Computed values

Calculations on HgZn3TeSe3 (R3m) with HSE06 with spin-orbit coupling yield a calculated VBM–CBM gap of 1.2 eV.
Calculations on ThCr2Si2-type Pd2BaAs2 (112) with r2SCAN yield a work function of 3.5 eV.